compound, space group, system, theory, remark, computed band gap [eV]
BaSiSe3, C2/m, -, HSEsol, -, 3.05
BaCaTe4, P4/nbm, "(100) surface, 10.3 Å film", HSE06, -, 1.70
MgSc4AgZn2, R-3m, -, HSEsol, -, 0.00
NiAu5Cu6(010) surface, Cmmm, slab thickness = 5.8 Å, r2SCAN+rVV10, -, 0.00
Mn5Co(100) surface, Cmmm, slab thickness = 3.5 Å, HSE03, -, 0.00
SrMg2SbBi, Cm, -, GW (G₀W₀@PBE), -, 1.32
RbGdO2, R-3m, "(11-20) surface, 7.0 Å film", HISS, -, 3.59
Sr2Ir2GaGe, P4mm, -, r2SCAN, -, 0.00
Y5GaAl4, P4/mmm, -, HSE12s, -, 0.00
CsIBr2, R-3m, -, DSH, -, 4.03
YMn2GeSi, -, "film with its surfaces parallel to the (100) planes, ~8 Å thick", r2SCAN, -, 0.00
Mg4MnPd5(110) surface, P4/mmm, slab thickness = 6.4 Å, HSE06, not the ground state, 0.00